According to DFT (PBE), In2AlP2As [P3m1] ((0001)-plane biaxial strain: -1.5%) has a directionally averaged hole effective mass (harmonic mean) of 0.164 m₀, a strain energy of 5.043 meV per atom and a ⟨σ∥⟩ (tension positive) of -2.144 GPa.

According to DFT (r2SCAN), PtNi2GeSi2 [Pmm2] has a theoretical electronic band gap of 0.00 eV.

At the DFT-LDA level, a 2D slab of ordered Hg0.5Zn0.5Br2 shows an average in-plane Young's modulus of the sheet of 26.78 N/m.

According to DFT (PBE), a 2D slab of GeSSe (in-plane εxx = εyy = +1.6%) has a strain energy of 5.710 meV per atom and a mean in-plane 2D stress (positive = tensile) of 1.510 N/m.

According to DFT (r2SCAN), PbBi2TiO6 [R3] (+1% biaxial strain in the (0001) plane) has a volume of 15.0 Å³/atom.

At the PET-OMAD-S (machine-learned potential) level, In3PAs2 [I-4m2] shows a volume of 27.3 Å³/atom.

According to DFT (PBE), LiInOTe [Pmm2] (-2.25% biaxial strain in the (001) plane) has a volume of 21.9 Å³/atom.

According to DFT-LDA, ordered GaAs0.5Sb0.5 [P-4m2] has a volume of 24.9 Å³/atom.